MS-B86bl predicts that a neutral Y_W center in orthorhombic Y3WO7 [C2221, No. 20] (supercell size: 44 atoms, reference: pure elements) (remark: doubtful: it includes the strain energy of another functional's geometry) has an energy of formation of -5.57 eV. DFT (PBEsol) predicts that a neutral Vac_Zn center in rhombohedral Mg4Zn3 [R-3, No. 148] (supercell size: 28 atoms, chemical potential limit: Zn-rich) has an energy of formation of 0.38 eV. PET-OMAD-S (machine-learned potential) predicts that a neutral N vacancy in ZrTiN2 [I41/amd] (32-atom cell, from the pure elements) has an energy of formation of 2.93 eV. DFT (PBEsol) gives a neutral Vac_Ni center in tetragonal NiCu4 [I4/mmm, No. 139] (supercell size: 25 atoms, chemical potential limit: Ni-rich) an energy of formation of 1.32 eV. DFT (r2SCAN) predicts that a neutral Vac_C center in trigonal Ge5C [P-3m1, No. 164] (supercell size: 36 atoms, chemical potential limit: Ge-rich) (remark: doubtful) has an energy of formation of 0.73 eV. r2SCAN+rVV10 predicts that a neutral Vac_Au center (next to 3 In and 6 Mg) in hexagonal MgAuIn [P-62m, No. 189] (supercell size: 27 atoms, reference: pure elements) (remark: doubtful: it includes the strain energy of another functional's geometry) has an energy of formation of 1.62 eV. DFT (r2SCAN) predicts that a neutral Ir vacancy (site 2 of 2) in Sc3IrO6 [R-3] (40-atom cell, from the pure elements) (remark: doubtful: the run may have ended in a false, metastable or unconverged electronic or spin state) has an energy of formation of 1.55 eV. optPBE-vdW predicts that a neutral Pt-on-Rh antisite in RhPtGa4 [P4/mmm] (48-atom cell, from the pure elements) (remark: doubtful: it includes the strain energy of another functional's geometry) has an energy of formation of -0.31 eV. DFT (PBEsol) predicts that a neutral Zn_Te center in tetragonal La5Zn2Te [I4/mcm, No. 140] (supercell size: 32 atoms, reference: pure elements) has an energy of formation of 2.68 eV. DFT (PBEsol) predicts that a neutral O_i center in tetragonal NaCd2GaO4 [I-42m, No. 121] (supercell size: 40 atoms, reference: pure elements) has an energy of formation of 1.22 eV. DFT (LDA) gives a neutral Vac_Pd center in tetragonal PdNi2Ge2Si [P4mm, No. 99] (supercell size: 24 atoms, reference: pure elements) (remark: doubtful: it includes the strain energy of another functional's geometry) an energy of formation of 1.61 eV. DFT (LDA) predicts that a neutral Vac_N center (site 3 of 4) in monoclinic ScIn6GaN8 [C2/m, No. 12] (supercell size: 32 atoms, reference: pure elements) (remark: doubtful: it includes the strain energy of another functional's geometry) has an energy of formation of 2.25 eV.